Calculated properties

r2SCAN+rVV10 predicts that MoF6 adsorbed on F-covered TiN(111) with all sites of the next N plane occupied by F (cell footprint 0.93 nm²) (remark: includes a rearrangement of the surface) has a shortest F–Ti distance between the molecule and the surface (F in the molecule, Ti in the surface) of 1.90 angstrom, a maximum Mo-F bond strain in the molecule on adsorption of 19 % and a Q_Bader(adsorbate) of -1.39 e.